Computed values

1. LiSr₄SiS₄ (space group Pban, no. 50): r2SCAN formation enthalpy -1.97 eV atom⁻¹
2. NaInS₂ (space group R-3m, no. 166): r²SCAN+rVV10 formation enthalpy -1.12 eV atom⁻¹
3. Ta₂WMo₂O₁₄ (space group R-3m, no. 166): HSE06 computed VBM–CBM gap 3.25 eV
4. ZnInO(PO₄) (space group Pnnm, no. 58): HSE06 computed smallest direct band-gap energy E_g,dir 4.23 eV
5. LuMg₂ (space group Fd-3m, no. 227): r2SCAN atomic volume 24.7 Å^3/atom
6. K₂PbSnBr₂Cl₄ (space group P2₁/c, no. 14), (101) surface: r²SCAN+rVV10 γ_surf 0.26 J/m²
7. RbCu9HgMnSb4S13 (space group P1): HSE06 computed smallest direct band-gap energy E_g,dir 2.14 eV, D_calc 4.84 g/cm³
8. Tl3NbS4 (space group I-43m), (110) surface: r²SCAN+rVV10 IP 5.57 eV